Formula & Space group & System & Method & Remark & Result \\
\hline
orthorhombic BiInO3 & Pna2_1 & +1.6% strain along the [010] axis, no transverse cell relaxation & r2SCAN meta-GGA & - & ΔE vs. the undeformed cell 1.718 meV atom⁻¹; uniaxial stress (+ tensile, − compressive) 2.897 GPa \\
rhombohedral Ag8In3Sn & R3m & +3% [0001] uniaxial strain & r2SCAN meta-GGA & - & ΔE vs. the undeformed cell 4.084 meV atom⁻¹; uniaxial stress (+ tensile, − compressive) 2.300 GPa \\
rhombohedral Sb2Se2Te & R-3m & -2% [11-20] uniaxial strain & DFT-LDA & - & ΔE vs. the undeformed cell 2.221 meV atom⁻¹; uniaxial stress (+ tensile, − compressive) -1.308 GPa \\
rhombohedral Bi & - & +0.75% [11-20] uniaxial strain & PET-OMat-S (machine-learned potential) & - & ΔE vs. the undeformed cell 0.280 meV atom⁻¹; uniaxial stress (+ tensile, − compressive) 0.342 GPa \\
tetragonal HfTiCoIn & P4mm & -2% [110] uniaxial strain & SevenNet-l3i5 (machine-learned potential) & - & ΔE vs. the undeformed cell 1.751 meV atom⁻¹; uniaxial stress (+ tensile, − compressive) -1.587 GPa \\
cubic YB6 & Pm-3m & (110) plane strained biaxially by +2% & PET-OMat-S (machine-learned potential) & - & ΔE vs. the undeformed cell 6.505 meV atom⁻¹; direction-averaged in-plane stress σip (positive for tension) 5.246 GPa \\
cubic perovskite SrTaO3 & - & (110) plane strained biaxially by +1.5% & PET-MAD-S 1.6 (machine-learned potential) & - & ΔE vs. the undeformed cell 5.527 meV atom⁻¹; direction-averaged in-plane stress σip (positive for tension) 4.384 GPa \\
ZnCl2 & - & two-dimensional crystal, -0.75% in-plane biaxial strain & DFT (PBEsol) & - & ΔE vs. the undeformed cell 1.534 meV atom⁻¹; mean in-plane 2D stress (positive = tensile) -0.484 N/m \\
Ge7C & P-43m & +1.6% biaxial strain in the (111) plane, other dimensions held & CHGNet 0.3.0 (machine-learned potential) & - & ΔE vs. the undeformed cell 4.571 meV atom⁻¹; direction-averaged in-plane stress σip (positive for tension) 2.358 GPa \\
AlInB8P6Sb4 & Pm & -1% uniaxial strain along [010] & r2SCAN meta-GGA & - & ΔE vs. the undeformed cell 1.128 meV atom⁻¹; uniaxial stress (+ tensile, − compressive) -2.155 GPa \\
tetragonal TiIr & - & -1.6% [001] uniaxial strain & HSE06 hybrid DFT & doubtful & ΔE vs. the undeformed cell 2.946 meV atom⁻¹ \\
In3Ga3NP4As & P1 & +1.5% biaxial strain in the (010) plane, other dimensions held & PET-OMAD-S+D3(BJ) (machine-learned potential) & - & ΔE vs. the undeformed cell 5.260 meV atom⁻¹; direction-averaged in-plane stress σip (positive for tension) 2.642 GPa \\
orthorhombic Fe3Pd2Ni & Imma & (001) plane strained biaxially by +1.6% & PET-OMat-S (machine-learned potential) & - & ΔE vs. the undeformed cell 3.914 meV atom⁻¹; direction-averaged in-plane stress σip (positive for tension) 2.916 GPa \\
orthorhombic Ti4MoGeSi2 & Imm2 & +2.4% biaxial (001) strain at constant perpendicular cell length & r2SCAN meta-GGA & doubtful & ΔE vs. the undeformed cell 16.26 meV atom⁻¹ \\
beta-MoSi2 & P6_222 & (10-10) plane strained biaxially by +1.6% & DFT-LDA & - & ΔE vs. the undeformed cell 10.49 meV atom⁻¹; direction-averaged in-plane stress σip (positive for tension) 7.921 GPa \\
VW4Ge3 & I4/mcm & +0.75% biaxial strain in the (001) plane & SevenNet-0 (machine-learned potential) & - & ΔE vs. the undeformed cell 1.437 meV atom⁻¹; direction-averaged in-plane stress σip (positive for tension) 2.090 GPa \\
SbGaO2Se & P4mm & +1.5% biaxial strain in the (001) plane, other dimensions held & PBEsol+D3(BJ) & - & ΔE vs. the undeformed cell 6.766 meV atom⁻¹; direction-averaged in-plane stress σip (positive for tension) 4.330 GPa \\
CuInSnTeSe3 & P1 & -1.2% uniaxial strain along [010] & PET-OMat-S (machine-learned potential) & - & ΔE vs. the undeformed cell 0.291 meV atom⁻¹; uniaxial stress (+ tensile, − compressive) -0.271 GPa \\
orthorhombic Cu5AuSn2 & Amm2 & -2.25% biaxial (001) strain at constant perpendicular cell length & SevenNet-l3i5 (machine-learned potential) & - & ΔE vs. the undeformed cell 11.72 meV atom⁻¹; direction-averaged in-plane stress σip (positive for tension) -5.714 GPa \\
Ge2SiN4 & I-42d & +2% uniaxial strain along [001], other dimensions held & HSE06 hybrid DFT & doubtful: two programs disagree under PBEsol & ΔE vs. the undeformed cell 4.346 meV atom⁻¹ \\
B1 YN & - & +2% strain along the [001] axis, no transverse cell relaxation & PET-OMAD-S (machine-learned potential) & - & ΔE vs. the undeformed cell 5.348 meV atom⁻¹; uniaxial stress (+ tensile, − compressive) 5.774 GPa \\
NaTiSe4 & P21/c & +3% biaxial strain in the (010) plane & DFT-LDA & - & ΔE vs. the undeformed cell 8.002 meV atom⁻¹; direction-averaged in-plane stress σip (positive for tension) 1.814 GPa \\
monoclinic Pt3Ag7 & C2/m & (001) plane strained biaxially by -0.75% & PET-OMAD-S (machine-learned potential) & - & ΔE vs. the undeformed cell 1.109 meV atom⁻¹; direction-averaged in-plane stress σip (positive for tension) -1.497 GPa \\
orthorhombic CuAg3Mo2Te8 & F222 & (010) plane strained biaxially by +1% & rev-vdW-DF2 & - & ΔE vs. the undeformed cell 1.035 meV atom⁻¹; direction-averaged in-plane stress σip (positive for tension) 0.561 GPa \\